Calculated properties

B3LYP+SOC run on SrSnO3 in Imma, Si substituting for Sn, 12.5% Si finished: calculated maximum bandgap in the neighbourhood of the Fermi energy = 3.283 eV, calculated gap between the highest occupied and lowest unoccupied levels = 3.283 eV [observed: undoped SrSnO3 (perovskite, Pnma): optical gap = 4.06 eV]
r2SCAN run on W6Ag, (110) surface slab, ~8 Å slab cut parallel to the {521} planes of the cubic parent structure finished: N(E) within ~0.2 eV of EF = 0.763 states/eV per atom